{"compound": "FeGeSi", "space_group": "Ima2", "system": "nonmagnetic calculation", "method": "r2SCAN meta-GGA", "remark": "doubtful: it includes the strain energy of another functional's geometry", "energy relative to the ferromagnetic start [meV per Fe atom]": 317.4}
{"compound": "FeSnGe", "space_group": "Ima2", "system": "nonmagnetic calculation", "method": "r2SCAN meta-GGA", "remark": "doubtful: it includes the strain energy of another functional's geometry", "energy relative to the ferromagnetic start [meV per Fe atom]": 560.7}
{"compound": "Fe2BaP2I2", "space_group": "Immm", "system": "(110)-layered antiferromagnetic order", "method": "DFT (PBE)", "remark": "doubtful: it includes the strain energy of another functional's geometry", "energy relative to the ferromagnetic start [meV per Fe atom]": -114.9}
{"compound": "L10 FePd", "space_group": "P4/mmm", "system": "spins alternating (001) planes", "method": "r²SCAN+rVV10", "remark": "doubtful: it includes the strain energy of another functional's geometry", "energy relative to the ferromagnetic start [meV per Fe atom]": 93.33}
{"compound": "Fe2BiAsO6", "space_group": "R3", "system": "no spin", "method": "PBE+U", "remark": "doubtful: it includes the strain energy of another functional's geometry", "energy relative to the ferromagnetic start [meV per Fe atom]": 1960}